First-principles data

At the r²SCAN+rVV10 level, acetylacetone (enol) adsorbed on 4H-SiC(000-1), with one H on each top C atom (1.02 intact molecules per nm²) shows a d_min(H_ads···H_surf), nonbonded of 2.26 angstrom.